DFT results

tetragonal manganese distannide (MnSn2) (I4/mcm, #140) by r2SCAN meta-GGA → magnetisation μ_0M computed with the r²SCAN functional 0.00 T
hexagonal Ta4Fe3 (P6/mmm, #191) by r2SCAN meta-GGA → magnetisation μ_0M computed with the r²SCAN functional 0.54 T, μ0H_a (r2SCAN, self-consistent) -10.8 T, theoretical limit of the maximum energy product (self-consistent r2SCAN) 0 kJ/m³, κ (magnetic hardness, r2SCAN, self-consistent) 0.00
Fe3Ge2Si (P6/mmm) by r2SCAN meta-GGA → magnetisation μ_0M computed with the r²SCAN functional 0.00 T
Fe2Co3Ga (P-3m1) by r2SCAN meta-GGA → magnetisation μ_0M computed with the r²SCAN functional 1.70 T
tetragonal MnFeCo2 (P4/mmm, #123) by r2SCAN meta-GGA → magnetisation μ_0M computed with the r²SCAN functional 2.30 T
tetragonal La2Mn2O3S2 (I4/mmm, #139) by r2SCAN meta-GGA → magnetisation μ_0M computed with the r²SCAN functional 0.00 T
rhombohedral TaFe (R-3m, #166) by r2SCAN meta-GGA → magnetisation μ_0M computed with the r²SCAN functional 0.00 T
FeCo3Ni3 (I4mm) by r2SCAN meta-GGA → magnetisation μ_0M computed with the r²SCAN functional 1.61 T, μ0H_a (r2SCAN, self-consistent) -0.75 T, theoretical limit of the maximum energy product (self-consistent r2SCAN) 0 kJ/m³, κ (magnetic hardness, r2SCAN, self-consistent) 0.00
hexagonal Fe6Ge2Si (P-62m, #189) by r2SCAN meta-GGA → magnetisation μ_0M computed with the r²SCAN functional 1.41 T, μ0H_a (r2SCAN, self-consistent) -0.8 T, theoretical limit of the maximum energy product (self-consistent r2SCAN) 0 kJ/m³, κ (magnetic hardness, r2SCAN, self-consistent) 0.00
orthorhombic MnPd5 (Cmmm, #65) by r2SCAN meta-GGA → magnetisation μ_0M computed with the r²SCAN functional 0.75 T, μ0H_a (r2SCAN, self-consistent) 1.12 T, theoretical limit of the maximum energy product (self-consistent r2SCAN) 113 kJ/m³, κ (magnetic hardness, r2SCAN, self-consistent) 0.86
Co4GaGe3 (R3) by r2SCAN meta-GGA → magnetisation μ_0M computed with the r²SCAN functional 0.36 T
NiAs-type iron monoantimonide (P6_3/mmc, #194) by r2SCAN meta-GGA → magnetisation μ_0M computed with the r²SCAN functional 0.00 T
hexagonal W2Mn3Si (P6_3/mmc, #194) by r2SCAN meta-GGA → magnetisation μ_0M computed with the r²SCAN functional 0.00 T
rhombohedral ZnCoF6 (R-3, #148) by r2SCAN meta-GGA → magnetisation μ_0M computed with the r²SCAN functional 0.00 T
CoRh (P4/mmm) by r2SCAN meta-GGA → magnetisation μ_0M computed with the r²SCAN functional 1.37 T, theoretical limit of the maximum energy product (self-consistent r2SCAN) 371 kJ/m³
tetragonal Fe4Al3 (I4/mmm, #139) by r2SCAN meta-GGA → magnetisation μ_0M computed with the r²SCAN functional 0.00 T
L10 FeNi by r2SCAN meta-GGA → magnetisation μ_0M computed with the r²SCAN functional 1.84 T
η-trimanganese dinitride by r2SCAN meta-GGA → magnetisation μ_0M computed with the r²SCAN functional 0.00 T
tetragonal MnCo5Ga2 (I4/mmm, #139) by r2SCAN meta-GGA → magnetisation μ_0M computed with the r²SCAN functional 1.31 T
tetragonal CaMnSb2 (P4/nmm, #129) by r2SCAN meta-GGA → magnetisation μ_0M computed with the r²SCAN functional 0.00 T